Computed values

We ran r²SCAN+rVV10 on a vacuum-separated HfO2 (001) slab containing 8 cation planes and constructed from the non-centrosymmetric orthorhombic structure (space group Pca2_1) (polar axis c, with 1 × (F⁻ added on the positive face and O replaced by F on the negative face) per 26 Å² cell) (remark: not checked against measurements) and found that its spacing between cation layers 1 and 2 (counted from the polarization's positive face) is 2.382 Å, its spacing between cation layers 2 and 3 (counted from the polarization's positive face) is 2.500 Å, its spacing between cation layers 3 and 4 (counted from the polarization's positive face) is 2.506 Å, its spacing between cation layers 4 and 5 (counted from the polarization's positive face) is 2.515 Å, its spacing between cation layers 5 and 6 (counted from the polarization's positive face) is 2.513 Å and its spacing between cation layers 6 and 7 (counted from the polarization's positive face) is 2.531 Å.
When an unsupported 3-cation-layer ZrO2 (111) slab cleaved from the monoclinic P21/c phase (in-plane lattice relaxed, with areas as cut, bare) is calculated with r²SCAN+rVV10 (remark: not checked against measurements), the spacing between cation layers 1 and 2 (counted from the surface, mean of both faces) is 2.887 Å.
When a vacuum-separated Hf0.5Zr0.5O2 (011) slab containing 8 cation planes and constructed from the non-centrosymmetric orthorhombic structure (space group Pca2_1) (polar axis c, Hf and Zr in alternate planes, with 2 × (OH⁻ added on the positive face and H⁺ added on the negative face) per 37 Å² cell) is calculated with r²SCAN+rVV10 (remark: not checked against measurements), the spacing between cation layers 1 and 2 (counted from the polarization's positive face) is 1.523 Å, the spacing between cation layers 2 and 3 (counted from the polarization's positive face) is 1.849 Å, the spacing between cation layers 3 and 4 (counted from the polarization's positive face) is 1.701 Å, the spacing between cation layers 4 and 5 (counted from the polarization's positive face) is 1.717 Å, the spacing between cation layers 5 and 6 (counted from the polarization's positive face) is 1.707 Å and the spacing between cation layers 6 and 7 (counted from the polarization's positive face) is 1.811 Å.